Crystal	Space group	Theory	Result
NiCO3	Pna2_1	r²SCAN+U	nearest-neighbour bond length d(C–O) 1.28 Å; nearest-neighbour bond length d(Ni–O) 2.02 Å
Mg3Rh2AuIn3	P-62m	r2SCAN meta-GGA	nearest-neighbour bond length d(Mg–Au) 2.71 Å; nearest-neighbour bond length d(Mg–Rh) 2.74 Å; nearest-neighbour bond length d(Rh–In) 2.86 Å